Simulation summary

Calculations on TbAu2Al2 (space group P4/nmm) with DFT-r2SCAN yield an elastic stiffness C11 of 168 GPa, an elastic stiffness C12 of 71.3 GPa, an elastic stiffness C13 of 95.9 GPa, an elastic stiffness C33 of 164 GPa, an elastic stiffness C44 of 45.2 GPa and an elastic stiffness C66 of 33.7 GPa. Calculations on Al2Ti7O15 (space group P-1, triclinic) with r2SCAN+U yield an elastic stiffness C11 of 351 GPa, an elastic stiffness C12 of 163 GPa, an elastic stiffness C13 of 131 GPa, an elastic stiffness C22 of 352 GPa, an elastic stiffness C23 of 117 GPa and an elastic stiffness C33 of 385 GPa.